DFT (LDA) run on yavapaiite-type BaMoP₂O₈, uniaxial strain ε = +1% along [001] (remark: doubtful) finished: electronic DOS in a window of about ±0.4 eV centered on the Fermi energy = 0.259 states/eV per atom, spin polarisation of the electronic states near the Fermi level = 89.36 %
DFT-PBE run on Au₂PdIn₃Sn₆ in Cm finished: electronic DOS in a window of about ±0.4 eV centered on the Fermi energy = 0.420 states/eV per atom
DFT-PBE run on Ti₇NbN₈ in C2/m finished: electronic DOS in a window of about ±0.4 eV centered on the Fermi energy = 0.416 states/eV per atom
GFN1-xTB (tight binding) run on NbSi₇C₈ in P3m1 finished: electronic DOS in a window of about ±0.4 eV centered on the Fermi energy = 0.200 states/eV per atom
DFT (LDA) run on chromium nitride in I4/mmm, -0.5% biaxial strain parallel to (001) (remark: doubtful) finished: electronic DOS in a window of about ±0.4 eV centered on the Fermi energy = 0.731 states/eV per atom
DFT-PBEsol run on Ta₅NbN₆ in Pmm2 finished: electronic DOS in a window of about ±0.4 eV centered on the Fermi energy = 0.083 states/eV per atom
DFT-PBEsol run on Na₉Ga₄ in Cmcm, -4.5% biaxial strain parallel to (001) finished: electronic DOS in a window of about ±0.4 eV centered on the Fermi energy = 0.461 states/eV per atom, avg. in-plane stress (+ = tension) = -2.291 GPa
TPSS run on HfTaNbTiO₈ in Cmm2 finished: electronic DOS in a window of about ±0.4 eV centered on the Fermi energy = 0.385 states/eV per atom, spin polarisation of the electronic states near the Fermi level = 63.73 %, largest single-site spin moment (m_max) = 0.767 Bohr magnetons
DFT-PBEsol run on SnZnS2 in P4/mmm finished: electronic DOS in a window of about ±0.4 eV centered on the Fermi energy = 0.299 states/eV per atom
DFT (LDA) run on TaFeGe in P-62m, spins ferromagnetic finished: electronic DOS in a window of about ±0.4 eV centered on the Fermi energy = 0.753 states/eV per atom, largest single-site spin moment (m_max) = 0.000 Bohr magnetons
DFT-PBEsol run on TaNb5N6 in C2/m finished: electronic DOS in a window of about ±0.4 eV centered on the Fermi energy = 0.383 states/eV per atom
DFT-PBEsol run on ordered Ta₀.₅Nb₀.₅C in Cm, uniaxial strain ε = -0.5% along [001] finished: electronic DOS in a window of about ±0.4 eV centered on the Fermi energy = 0.333 states/eV per atom, ΔE vs. the undeformed cell = 0.401 meV atom⁻¹, uniaxial stress σ (positive in tension) = -2.464 GPa
DFT (r2SCAN) run on ordered Ta₀.₅Nb₀.₅N in Pm, uniaxial strain ε = -2% along [100] finished: electronic DOS in a window of about ±0.4 eV centered on the Fermi energy = 0.123 states/eV per atom, ΔE vs. the undeformed cell = 6.585 meV atom⁻¹, uniaxial stress σ (positive in tension) = -8.932 GPa
DFT-PBE run on HfMoTi₂O₈ in Cmm2 finished: electronic DOS in a window of about ±0.4 eV centered on the Fermi energy = 0.297 states/eV per atom, spin polarisation of the electronic states near the Fermi level = 71.15 %, largest single-site spin moment (m_max) = 1.306 Bohr magnetons
DFT (r2SCAN) run on WMo2N3 in C2/m, +1.8% shear strain between [100] and [010] finished: electronic DOS in a window of about ±0.4 eV centered on the Fermi energy = 0.446 states/eV per atom, ΔE vs. the undeformed cell = 2.633 meV atom⁻¹, tangential stress = 4.685 GPa
WC run on VSn₂ in Fddd, uniaxial strain ε = +1.6% along [010] finished: electronic DOS in a window of about ±0.4 eV centered on the Fermi energy = 0.702 states/eV per atom
DFT (r2SCAN) run on TiNbN₂ in P2/m finished: electronic DOS in a window of about ±0.4 eV centered on the Fermi energy = 0.420 states/eV per atom
r²SCAN+rVV10 run on TaWMo₂Se₈ in Pmm2, shear strain of +3.38% between the [100] and [001] directions (remark: doubtful) finished: electronic DOS in a window of about ±0.4 eV centered on the Fermi energy = 0.258 states/eV per atom
DFT (LDA) run on PbBiO₃ in Pm3̄m finished: electronic DOS in a window of about ±0.4 eV centered on the Fermi energy = 0.149 states/eV per atom
DFT (r2SCAN) run on LiZn₂O₃ in C2/c, under uniaxial strain of -2.4% in the [010] direction, other dimensions fixed (remark: doubtful) finished: electronic DOS in a window of about ±0.4 eV centered on the Fermi energy = 0.551 states/eV per atom
PW91 run on Pd3Co3GeSi2 in P-6, no spin (remark: doubtful) finished: electronic DOS in a window of about ±0.4 eV centered on the Fermi energy = 0.932 states/eV per atom
DFT (LDA) run on Cd₂ZnO₃ in C2/m, in the Sn₂ZnO₃ lattice finished: electronic DOS in a window of about ±0.4 eV centered on the Fermi energy = 0.344 states/eV per atom
DFT-PBE run on FeCoB₂ in Pmc2₁ finished: electronic DOS in a window of about ±0.4 eV centered on the Fermi energy = 0.656 states/eV per atom, spin polarisation of the electronic states near the Fermi level = -45.37 %, largest single-site spin moment (m_max) = 1.086 Bohr magnetons, total energy with respect to the P21/m-ordered phase = -4.990 meV atom⁻¹
DFT-PBE run on CrFeCo₆Si₈ in R3 (remark: doubtful) finished: electronic DOS in a window of about ±0.4 eV centered on the Fermi energy = 0.676 states/eV per atom, spin polarisation of the electronic states near the Fermi level = -25.96 %